DFT results

w-aluminium nitride, O-Sc pair (O_N–Sc_Al), charge -1, atom: Al with 1 O at 1.77 Å and 3 N at 1.87 to 1.91 Å, 1.8 Å from the defect
functional: r2SCAN
Al Bader charge q (ground state): 2.40 e
defect-induced change in the Bader charge on aluminum: 0.00 e